DFT results

## MnPSe₃ (C2/m, monoclinic), atomically thin sheet, 2-layer stack
rev-vdW-DF2 results
work function Φ: 5.00 eV

## FeCo₂Ni (P4/mmm, tetragonal)
PET-OMat-S (machine-learned potential) results
elastic stiffness c44: 132.1 GPa
Voigt-Reuss-Hill Poisson ratio ν_VRH: 0.295

## cuprostibite (Cu₂Sb), (001)-oriented surface, 6.1 Å thin film
DFT (PBE) results
remark: doubtful
N(E) within ~0.2 eV of EF: 0.375 states/eV per atom

## In3NPAs (P3m1), neutral N-on-P antisite (site 2 of 2), 36-atom cell
DFT (PBE) results
average nearest-neighbor outward relaxation at the defect site: -0.298 Å
largest host-atom relaxation distance: 0.328 Å

## MoRu₂Al (Fm-3m, cubic), Mo-site Re, on 1 of 8 sublattice sites
PET-OMat-S (machine-learned potential) results
substitutional energy: 0.86 eV

## Y₂SiGeO₇ (Cm, monoclinic)
MACE-MPA-0+D3(BJ) (machine-learned potential) results
bulk modulus B0: 128 GPa

## Ta2WNb3C3N3 (P31m)
r2SCAN meta-GGA results
atomic volume: 10.8 A^3/atom

## TiTaAl₂ (Cmmm, orthorhombic)
r2SCAN meta-GGA results
N(E) within ~0.4 eV of EF: 0.558 states/eV per atom

## ordered TiGa₀.₅Al₀.₅ (P4/mmm, tetragonal), (110)-oriented surface, 8.0 Å thin film
DFT (PBEsol) results
remark: doubtful: it includes the strain energy of another functional's geometry
surface energy: 1.76 J/m²

## BiSb₃Se₂Te₄ (Cm, monoclinic)
MACE-MPA-0 (machine-learned potential) results
remark: without LO-TO splitting
ω_max(Γ): 177 cm⁻¹

## ordered Cd₀.₂₅Mg₀.₇₅O (Amm2, orthorhombic)
DFT (PBEsol) results
shear sound speed (polycrystalline): 2.797 km s⁻¹
Debye temperature ΘD from the average sound velocity: 394.2 K

## SrAl₄ (I4/mmm, tetragonal), Al-site Ge (5-fold site), x_Ge = 12.5%
DFT (PBE) results
N(E) within ~0.4 eV of EF: 0.353 states/eV per atom